{"formula": "ZrSnS₄", "case": "isolated sheet", "xc": "r2SCAN meta-GGA", "computed electronic band gap [eV]": 0.67}
{"formula": "CaCd₂C₃N₆(0 1 0)", "sg": "No. 12", "case": "10.7 Å slab", "xc": "DFT-LDA", "remark": "doubtful: it includes the strain energy of another functional's geometry", "surface energy γ [J/m2]": 0.68}
{"formula": "NaLiSbNbO₆", "sg": "No. 146", "case": "Ti-on-Sb substitution, 1-in-4 replacement", "xc": "r2SCAN meta-GGA", "cell spin magnetic moment [Bohr magnetons]": 1, "largest local magnetic moment (spin contribution) [Bohr magnetons]": 0.083}
{"formula": "tungsten monophosphide (WP)", "case": "(100)-oriented film, roughly 9 angstroms thick", "xc": "DFT (PBE)", "near-Fermi-level density of states (DOS, window half-width ≈ 0.2 eV) [states/eV per atom]": 0.563}